amorphous InGaZnO4, Ga atom (bonded to 4 O; to 5 O without the defect; 2.26 Å from the defect) at an O vacancy (charge +2; the missing O was bonded to 2 Ga and 1 Zn; nearest metals Zn at 1.6 Å, Ga at 2.3 Å, Ga at 2.3 Å, Ga at 2.6 Å and Ga at 3.2 Å); LAK on r2SCAN geometries (remark: such values missed their lab check; a learned potential made the glass); ⁷¹Ga quadrupolar coupling constant C_Q: 24.4 MHz